crystal  space group  case  theory  remark  result
TiV₂Al intermetallic  #216  -  r²SCAN  -  volume 15 Å³/atom
potassium sodium barium sulfide (KNaBa₂S₃)  #160  -  HSE06  -  theoretical band gap 3.6 eV
yttrium oxide (Y₄O₅)  #61  -  r²SCAN  -  density 4.77 g/cm³; energy above competing phases 56 meV/atom; cohesive energy 6.94 eV/atom
zinc nickel sulfide (Zn₃NiS₅)  #31  -  r²SCAN+rVV10  -  largest atomic moment 1.38 μB; lead of parallel spins over the best other order -101 meV per magnetic atom
copper cobalt oxide (CuCo₂O₄)  #141  -  r²SCAN+U  -  gain of a spin spiral over the lowest collinear order 2.0 meV per magnetic atom; twist of the spin spiral 358 ° per nm; period of the spin spiral 10 Å; angle from collinear of the spiral's nearest spins that turn 67 °
B₅C₂  #15  -  r²SCAN  -  formation energy -0.1 eV/atom
lead molybdenum oxide (PbMoO₄)  #2  -  HSE06  -  theoretical band gap 2.9 eV
FePd₂Au intermetallic  #139  (112) surface plane  r²SCAN  -  surface energy 1.4 J/m2
Cs₂SrHgBi₂ intermetallic  #26  -  r²SCAN  -  volume 49 Å³/atom
CuNiCoSnS₄  #7  -  r²SCAN+rVV10  -  formation energy -0.4 eV/atom
LaVAl₂ intermetallic  #63  -  r²SCAN  -  volume 23 Å³/atom
Fe6GeO8  R-3  start: HSE06  spin-polarised G0W0@HSE06  -  margin from the conduction edge up to the lowest empty d level by G0W0 from HSE06 1.04 eV
calcium nickel nitride (CaNiN₂)  #12  -  r²SCAN  the magnetic order is undecided  magnetic moment 0.0 μB/atom
WSb₂Se₅  #14  -  r²SCAN+rVV10  -  volume 25 Å³/atom
RbKLiAlH₆  #166  -  HSE06  -  theoretical band gap 3.5 eV
Cu4AlP2  P3m1  -  r²SCAN+rVV10  -  formation energy 0.0 eV/atom